Calculated properties

ordered Ba$_{0.5}$Sr$_{0.5}$C$_2$ (space group Cm) (1:1 superlattice) was studied in r2SCAN, where its formation energy from the elements equals -0.2 eV atom⁻¹.